| Compound | System | Theory | Remark | Shortest bond length Si-Si [Å] | Longest bond length Si-Si [Å] | Bond length Si-B (to the adsorbate) [Å] |
|---|---|---|---|---|---|---|
| p(2×2) asymmetric-dimer reconstruction of clean Si(100) | surface Si atom (bonded to 3 Si, and to B of the adsorbate; 0.2 Å below the adsorbate-free surface's top heavy atom) beside reacted BMe3 (split into C2H6B (on Si) and CH3 (on Si)), coverage 0.85 per nm² | r2SCAN+rVV10 | other products may be lower | 2.36 | 2.43 | 2.03 |